K<sub>3</sub>Ag<sub>2</sub>MgF<sub>9</sub> (P4/mmm) by r2SCAN -> ΔE<sub>f</sub> -2.53 eV/atom
Cs<sub>2</sub>Cu<sub>3</sub>CrF<sub>12</sub> (R-3m) by r2SCAN+U -> ΔE<sub>f</sub> -2.44 eV/atom